{"formula": "TaRhCuGa", "sg": "No. 216", "case": "(1 1 0) surface plane, 10.8 Å thin film", "xc": "rMS-RPBEl", "work function [eV]": 4.5}